{"formula": "non-crystalline InGaZnO4", "case": "H atom (neighbours Ga at 1.61 Å (which has 3 O), Zn at 1.77 Å (3 O); nearest O at 2.62 and 2.76 Å) at an O vacancy holding one H (charge +1; as H on metal; the missing O was bonded to 2 Ga and 1 Zn; nearest metals Ga at 1.8 Å, Zn at 2.0 Å, Ga at 2.8 Å, In at 2.9 Å and In at 3.4 Å)", "xc": "HSE06 on r2SCAN geometries", "remark": "such values missed their lab check, which had only other elements; a learned potential made the glass; includes a lasting rearrangement of the glass", "quadrupole coupling C_Q of ²H [MHz]": 0.074, "field-gradient asymmetry η": 0.35}